Task: estimate the SevenNet-0 (machine-learned potential) result for BaPd₂SbBi in Pmm2.
Answer: lowest zone-centre optic mode frequency (negative when imaginary) -35.09 cm⁻¹

Task: estimate the PBE+D3(BJ) result for ordered GaTe₀.₅Se₀.₅ in P6₃mc.
Answer: lowest zone-centre optic mode frequency (negative when imaginary) 18.45 cm⁻¹

Task: estimate the GGA-PBE result for TiNbP₂ in Imm2.
Answer: lowest zone-centre optic mode frequency (negative when imaginary) 173.4 cm⁻¹

Task: estimate the MACE-MPA-0 (machine-learned potential) result for ZrMoIr₂Si₂ in Pmc2₁.
Answer: lowest zone-centre optic mode frequency (negative when imaginary) 88.68 cm⁻¹

Q: What does GGA-PBE give for NaLiSe in F-43m?
A: The lowest zone-centre optic mode frequency (negative when imaginary) is 186.3 cm⁻¹ and the mean electronic dielectric constant ε_∞ is 4.064.

Q: What does GGA-PBE give for PtHg2GaPb2 in R-3m?
A: The lowest zone-centre optic mode frequency (negative when imaginary) is 26.82 cm⁻¹.

Q: What does GGA-PBEsol give for MnCoNi₂ in Pmmm (remark: not the ground state; doubtful)?
A: The lowest zone-centre optic mode frequency (negative when imaginary) is 161.1 cm⁻¹.

Q: What does EAM (force field) give for Fe₂PtNi in Pmmm?
A: The lowest zone-centre optic mode frequency (negative when imaginary) is 92.70 cm⁻¹.

Q: What does PET-OMat-S (machine-learned potential) give for Fe4B3 in C2/c?
A: The lowest zone-centre optic mode frequency (negative when imaginary) is 156.1 cm⁻¹.

Task: estimate the EAM (force field) result for TaW₃ in R-3m.
Answer: lowest zone-centre optic mode frequency (negative when imaginary) 103.5 cm⁻¹

Q: What does PET-OMat-S (machine-learned potential) give for ordered YSc₀.₅In₀.₅N₂ in P4mm?
A: The lowest zone-centre optic mode frequency (negative when imaginary) is -29.57 cm⁻¹.

Q: What does SevenNet-0 (machine-learned potential) give for ordered AlP₀.₂₅As₀.₅Sb₀.₂₅ in R3m?
A: The lowest zone-centre optic mode frequency (negative when imaginary) is 43.88 cm⁻¹.

Q: What does GGA-PBE give for MgZnSe2 in P3m1?
A: The lowest zone-centre optic mode frequency (negative when imaginary) is 51.75 cm⁻¹ and the mean electronic dielectric constant ε_∞ is 5.867.

Q: What does GGA-PBEsol give for beta-Sn₃N₄ in P6₃/m?
A: The lowest zone-centre optic mode frequency (negative when imaginary) is 13.90 cm⁻¹.

Task: estimate the PET-MAD-S 1.6 (machine-learned potential) result for ordered Si₁.₅Ge₀.₅C in I-4m2.
Answer: lowest zone-centre optic mode frequency (negative when imaginary) 163.1 cm⁻¹

Task: estimate the PET-OMat-S (machine-learned potential) result for In₂GaSb₃ in I-4m2.
Answer: lowest zone-centre optic mode frequency (negative when imaginary) 36.05 cm⁻¹

Q: What does PET-MAD-S 1.6+D3(BJ) (machine-learned potential) give for Mo3S4Se2 in Cm?
A: The lowest zone-centre optic mode frequency (negative when imaginary) is 110.5 cm⁻¹.

Task: estimate the GGA-PBE result for ordered TaAs₀.₅P₀.₅ in Imm2.
Answer: lowest zone-centre optic mode frequency (negative when imaginary) 127.3 cm⁻¹

Task: estimate the SevenNet-0 (machine-learned potential) result for W2MoSi6 in Fmmm.
Answer: lowest zone-centre optic mode frequency (negative when imaginary) 78.85 cm⁻¹

Task: estimate the PET-OMat-S (machine-learned potential) result for RuNiGe₂ in P2₁.
Answer: lowest zone-centre optic mode frequency (negative when imaginary) 104.1 cm⁻¹

Task: estimate the PET-MAD-S 1.6 (machine-learned potential) result for YSc4N5 in I4/m.
Answer: lowest zone-centre optic mode frequency (negative when imaginary) 205.6 cm⁻¹

Q: What does PET-MAD-S 1.6 (machine-learned potential) give for HfTa4C5 in C2/m?
A: The lowest zone-centre optic mode frequency (negative when imaginary) is 81.07 cm⁻¹.

Task: estimate the GGA-PBE result for HfTiNi2Sn2 in Pmn21.
Answer: lowest zone-centre optic mode frequency (negative when imaginary) 80.83 cm⁻¹

Q: What does MACE-MPA-0 (machine-learned potential) give for Hf2Zr2CN3 in P-3m1?
A: The lowest zone-centre optic mode frequency (negative when imaginary) is 92.31 cm⁻¹.